DFT results

When a neutral titanium-on-silicon antisite defect in TiSiO4 (Cmmm) (under -2% of biaxial strain in the (001) plane (on the ordered crystal's own axes), 24-atom cell) is calculated with PBE, the mean outward NN displacement Δr around the defect is 0.122 Å and the max. displacement of host atoms is 0.195 Å.
When a neutral Nb-on-Al antisite in Nb2CuAl (Pmmm) (32-atom cell) is calculated with PBEsol, the mean outward NN displacement Δr around the defect is -0.001 Å and the max. displacement of host atoms is 0.082 Å.
When a neutral zirconium-on-hafnium antisite defect (site 2 of 2) in hafnium zirconium oxide (Hf3ZrO8) (I-42m) (24-atom cell) is calculated with PBEsol, the mean outward NN displacement Δr around the defect is 0.016 Å and the max. displacement of host atoms is 0.017 Å.
We ran PBE on a neutral germanium-on-carbon antisite defect in Ge2SiC (P3m1) (36-atom cell) and found that its mean outward NN displacement Δr around the defect is 0.308 Å and its max. displacement of host atoms is 0.329 Å.
When a neutral Sb vacancy in K3TaSb2O9 (P-3m1) (30-atom cell) is calculated with LDA, the mean outward NN displacement Δr around the defect is 0.069 Å and the max. displacement of host atoms is 0.139 Å.
We ran r2SCAN on a neutral oxygen vacancy (site 1 of 2) in GeSiO4 (C2221) (24-atom cell) and found that its mean outward NN displacement Δr around the defect is -0.285 Å and its max. displacement of host atoms is 0.474 Å.
We ran PBEsol on a neutral copper-on-tellurium antisite defect in copper aluminum telluride (CuAlTe2) (P-3m1) (36-atom cell) and found that its mean outward NN displacement Δr around the defect is -0.524 Å and its max. displacement of host atoms is 1.194 Å.
We ran PBE on a neutral Co vacancy (6-fold site) in Co3O4 (Fd-3m) (28-atom cell) and found that its mean outward NN displacement Δr around the defect is 0.171 Å and its max. displacement of host atoms is 0.219 Å.
We ran r2SCAN on a neutral Sb vacancy (next to 2 Al and 2 Ga) in Ga2AlSb3 (Cm) (30-atom cell) and found that its mean outward NN displacement Δr around the defect is -0.345 Å and its max. displacement of host atoms is 0.664 Å.
We ran PBE on a neutral silicon vacancy (next to 3 C) in Si5C4Ge (Cm) (30-atom cell) and found that its mean outward NN displacement Δr around the defect is 0.042 Å and its max. displacement of host atoms is 1.929 Å.
When a neutral nitrogen vacancy (site 6 of 8) in indium gallium aluminum nitride (In3Ga2Al3N8) (P3m1) (48-atom cell) is calculated with r2SCAN, the mean outward NN displacement Δr around the defect is -0.059 Å and the max. displacement of host atoms is 0.293 Å.
We ran PBE on a neutral arsenic-on-antimony antisite defect in InAlAsSb (R3m) (28-atom cell) and found that its mean outward NN displacement Δr around the defect is -0.144 Å and its max. displacement of host atoms is 0.151 Å.
We ran PBEsol on a neutral niobium vacancy (site 2 of 2) in tantalum niobium nitride (TaNb3N4) (P-6m2) (32-atom cell) and found that its mean outward NN displacement Δr around the defect is 0.082 Å and its max. displacement of host atoms is 0.142 Å.
We ran PBE on a neutral phosphorus vacancy in Ga4PAs3 (I-42m) (32-atom cell) and found that its mean outward NN displacement Δr around the defect is -0.117 Å and its max. displacement of host atoms is 0.449 Å.
When a neutral germanium-on-silicon antisite defect in SiGe (C2/c) (32-atom cell) is calculated with r2SCAN, the mean outward NN displacement Δr around the defect is 0.042 Å and the max. displacement of host atoms is 0.047 Å.
When a neutral magnesium vacancy (site 2 of 2) in Mg4GeSiO8 (P3m1) (28-atom cell) is calculated with PBEsol, the mean outward NN displacement Δr around the defect is 0.071 Å and the max. displacement of host atoms is 0.079 Å.
We ran PBEsol on a neutral silicon vacancy (site 1 of 2) in GeSi3O8 (C2/m) (36-atom cell) and found that its mean outward NN displacement Δr around the defect is 0.126 Å and its max. displacement of host atoms is 0.204 Å.
When a neutral sulfur vacancy (site 2 of 4) in molybdenum tungsten sulfide (Mo3WS8) (Imm2) (24-atom cell) is calculated with r²SCAN+D3(BJ), the mean outward NN displacement Δr around the defect is -0.025 Å and the max. displacement of host atoms is 0.037 Å.
We ran r2SCAN on a neutral N vacancy (next to 1 Hf and 5 Zr) in HfZr4N5 (I4/m) (30-atom cell) and found that its mean outward NN displacement Δr around the defect is 0.037 Å and its max. displacement of host atoms is 0.056 Å.
We ran PBEsol on a neutral antimony-on-indium antisite defect in indium gold antimonide (InAuSb2) (P3m1) (36-atom cell) and found that its mean outward NN displacement Δr around the defect is 0.043 Å and its max. displacement of host atoms is 0.113 Å.
We ran PBE on a neutral W vacancy in TiWAl6 (P4/mmm) (32-atom cell) and found that its mean outward NN displacement Δr around the defect is -0.014 Å and its max. displacement of host atoms is 0.101 Å.
We ran PBEsol on a neutral oxygen vacancy (3-fold site) in SnSiO4 (Cmmm) (under +0.8% of biaxial strain in the (001) plane ({001} on the underlying tetragonal axes), 24-atom cell) and found that its mean outward NN displacement Δr around the defect is -0.104 Å and its max. displacement of host atoms is 0.228 Å.
When a neutral lanthanum vacancy in LaBeSbO (P4/nmm) (32-atom cell) is calculated with PBE, the mean outward NN displacement Δr around the defect is 0.249 Å and the max. displacement of host atoms is 0.250 Å.
When a neutral cobalt vacancy (next to 6 Co, 1 Ge and 6 Si) in Co4GeSi3 (R3) (32-atom cell) is calculated with LDA, the mean outward NN displacement Δr around the defect is -0.029 Å and the max. displacement of host atoms is 0.107 Å.